La6In2O in Fm-3m, neutral La on the In site, 36-atom cell / HSE06 / electronic density of states near the Fermi level (within about 0.4 eV): 0.818 states/eV per atom
Sc2AlSi2 in Immm / optB88-vdW / electronic density of states near the Fermi level (within about 0.4 eV): 0.473 states/eV per atom
spinel LiCo2O4 / r2SCAN / electronic density of states near the Fermi level (within about 0.4 eV): 0.659 states/eV per atom / spin polarization near E_F: -75.77 % / max. atomic spin moment m_s: 0.379 μ_B
Y3Sc2 in R-3m, neutral Sc-site vacancy, 35-atom cell / SOGGA11 / electronic density of states near the Fermi level (within about 0.4 eV): 1.756 states/eV per atom
Fe3Pt2Ni3 in Pmmm / r2SCAN / electronic density of states near the Fermi level (within about 0.4 eV): 0.578 states/eV per atom / spin polarization near E_F: -54.03 % / max. atomic spin moment m_s: 3.318 μ_B
SrTi4O8 in R-3m, La substituting for Sr, 1 in 4 / r²SCAN+SOC / electronic density of states near the Fermi level (within about 0.4 eV): 0.553 states/eV per atom
Zr2Co3Si4 in P21/c, Nb dopant on a Zr site, 1 in 8 / PBEsol / electronic density of states near the Fermi level (within about 0.4 eV): 0.545 states/eV per atom
Au12CuIn3 in P4/mmm, neutral Au-site vacancy (site 2 of 5), 32-atom cell / WC / electronic density of states near the Fermi level (within about 0.4 eV): 0.328 states/eV per atom
TaNbRu4Co2 in Pmm2 / HSE06 / electronic density of states near the Fermi level (within about 0.4 eV): 0.695 states/eV per atom
Ca2RhPt3 in R-3m, neutral H in an interstitial position, 24-atom cell / r2SCAN / electronic density of states near the Fermi level (within about 0.4 eV): 0.503 states/eV per atom
La4SbAs2Te in P2/m, neutral Te-site vacancy, 32-atom cell / r²SCAN+D3(BJ) / electronic density of states near the Fermi level (within about 0.4 eV): 0.406 states/eV per atom
HfZrRuRh in F-43m, neutral Hf-site vacancy, 32-atom cell / HSE06 / electronic density of states near the Fermi level (within about 0.4 eV): 0.538 states/eV per atom
Sc5Co4Ni in P4/mmm / r2SCAN / electronic density of states near the Fermi level (within about 0.4 eV): 0.452 states/eV per atom / spin polarization near E_F: 6.58 % / max. atomic spin moment m_s: 1.127 μ_B
211 MAX phase Nb2AlC, La dopant on a Nb site, 1 in 16 / mBEEF / electronic density of states near the Fermi level (within about 0.4 eV): 0.370 states/eV per atom
Mg3Y3Au2Al in P-62m, neutral Al on the Au site, 27-atom cell / WC / electronic density of states near the Fermi level (within about 0.4 eV): 0.630 states/eV per atom
CoPtCu5 in Cm / PBEsol / electronic density of states near the Fermi level (within about 0.4 eV): 0.555 states/eV per atom / spin polarization near E_F: -37.07 % / max. atomic spin moment m_s: 1.603 μ_B